Simulation summary

When ScNi₃Ga₂ (space group #12) (treated as non-magnetic) is calculated with r2SCAN, the enthalpy of formation is -0.53 eV atom⁻¹.
We ran HSE06 (on a learned potential's structures, which DFT didn't relax again where its forces were small, with any size correction from that potential's own relaxations, and in HSE06's lattice) on FeSiAsO₆ (space group #163) and found that its HSE06 migration energy for vacancy-mediated O diffusion along the most favorable pathway is 1.63 eV.
We ran r2SCAN, of the electrons alone, at long wavelengths on M-YTaO₄ (space group #15) and found that its optical birefringence is 0.122 and its refractive index is 2.072.
We ran r2SCAN on the (0 1 3) surface of Ca₃Cd₃Ga₈ (space group #71) and found that its surface energy is 0.76 J/m2.